First-principles data

Within ωB97X-D3(BJ), gaseous RuBr2(CO)4⁻ (doublet, in loosely held pieces, anion of: dibromotetracarbonylruthenium) is found to have a shortest Ru–Br distance of 2.550 Å and a shortest Ru–C distance of 1.869 Å.